Calculated properties

formula & space group & theory & remark & result \\
\hline
V8Al2ScNaK2Si14O46 & P1 & r²SCAN+U+rVV10 & the magnetic order is undecided & largest local moment 1.54 μB; μ_0M_s 0.04 T; energy gain of the FM state over the most stable alternative spin configuration -7 meV per magnetic atom \\
GeWO4 & Pnna & B3LYP & - & computed minimum vertical gap between the valence and conduction bands 3.20 eV; computed SOC-corrected band gap 3.09 eV; D_calc 6.44 g/cc; E_compound − E_competing phases 44 meV per atom \\
TiFeRhSn & F-43m & r²SCAN & - & D_calc 8.98 g/cc; E_compound − E_competing phases 45 meV per atom; E_coh 4.99 eV atom⁻¹; density of states at the Fermi level 0.34 per eV per atom \\
BeSiBN3 & C222 & r²SCAN & - & elastic shear modulus 237 GPa; Young's modulus E 558 GPa \\
InPtTb & P-62m & r²SCAN & 4f moments left out & net magnetization 0.00 μB per atom \\
NbLi4O5 & C2/c & r²SCAN & - & computed band-gap energy 1.14 eV \\
half-Heusler IrTiAs (111) surface & - & r²SCAN & may be polar & surface energy 1.81 J m⁻² \\
NiMg2P2 & P21/m & r²SCAN+rVV10 & - & net magnetization 0.00 μB per atom \\